{"compound": "γ-triphosphorus pentanitride", "method": "r2SCAN meta-GGA", "electron band mass [m0]": 1.00}
{"compound": "Ag2ZnSnCl6", "space_group": "R3", "method": "HSE06 hybrid DFT", "computed band gap Eg [eV]": 3.72}
{"compound": "cubic Ag₄RhF₇", "space_group": "F4̄3m", "method": "r2SCAN meta-GGA", "ratio of bulk to shear moduli (K/G)": 17.7, "vl [km/s]": 3.77, "transverse elastic wave velocity vt [km/s]": 0.86, "average sound speed v_avg [km/s]": 0.99, "Debye temperature θD [K]": 111, "κL,min [W/mK]": 0.44}
{"compound": "monoclinic PaRuZn₂", "space_group": "P2₁/m", "method": "r2SCAN meta-GGA", "avg. Bader vol. (Pa) [Å³]": 20.9, "avg. Bader vol. (Ru) [Å³]": 19.1, "avg. Bader vol. (Zn) [Å³]": 15.3}